Computed values

cubic MoNi2 [Fd-3m] by PBEsol => Poisson's ratio ν_H in the Hill approximation 0.292, isotropic aggregate V_P 6.666 km/s, v_t (polycrystal) 3.611 km/s, θ_D from the mean sound velocity 526.8 K
Ti3Pt2PdZn2Al [Amm2] by PBEsol+DMFT => largest persistent d-electron local moment in the paramagnet 0.270 μ_B, maximum equal-time d-shell moment 1.672 μ_B, quasiparticle mass enhancement 1.264
orthorhombic Ni2Te [Cmcm] by rMS-RPBEl => near-Fermi-level density of states (DOS, window half-width ≈ 0.2 eV) 1.071 states/eV per atom
orthorhombic RhNiAl2 [Pmma] by PBEsol => bulk modulus 191 GPa
cubic MoRhCu4 [F-43m] by SOGGA => average volume per atom 12 Å^3/atom
trigonal InGaAs2 [P3m1] by HSE06 => average volume per atom 26 Å^3/atom
Pb2AlTaO6 [Fm-3m], at 3 GPa by GAM (remark: without LO-TO splitting) => top zone-centre optical mode 784 cm^-1
V2PdAsS4 [P-3m1] by r2SCAN+SOC => ΔH_f -0.8 eV atom⁻¹